Computed values

Crystal & Case & Functional & Remark & Result \\
\hline
MeCN adsorbed on α-cristobalite SiO2(101) with 4.9 single silanols per nm² & molecular adsorption, coverage 0.61 nm⁻² & HSE06-D3//r²SCAN+rVV10 & the same calculation in r2SCAN+rVV10 missed its lab check & E$_{ad}$ (negative values indicate attraction to the surface) -0.72 eV \\
V(NMe2)4 adsorbed on hydroxylated α-Al2O3(0001), with 15.3 bridging OH per nm² & molecular adsorption, coverage 0.73 nm⁻² & HSE06-D3//r²SCAN+rVV10 & not checked against measurements & E$_{ad}$ (negative values indicate attraction to the surface) -0.88 eV \\
atomic O adsorbed on hydroxylated monoclinic HfO2(-111), with 2.3 terminal OH, 2.3 bridging OH and 2.3 H2O per nm² & coverage 0.76 per nm² & r²SCAN+rVV10 & not checked against measurements & E$_{ad}$ (negative values indicate attraction to the surface) -2.50 eV; adsorption energy relative to ½ O$_{2}$ 0.33 eV \\
HfCl$_{4}$ adsorbate on a bare silicon (100) substrate, p(2×2) buckled-dimer surface & molecular adsorption, coverage 0.85 nm⁻² & RPA+rSE@PBEsol//r²SCAN+rVV10 & not checked against measurements; at best metastable, as a reacted form is lower in r2SCAN+rVV10 & E$_{ad}$ (negative values indicate attraction to the surface) -1.67 eV \\